Task: estimate the r2SCAN result for Mo5As4 (I4/m).
Answer: density 8.49 g/cm³, energy above competing phases -80 meV/atom, cohesive energy 4.72 eV/atom and states at Fermi level 0.41 per eV per atom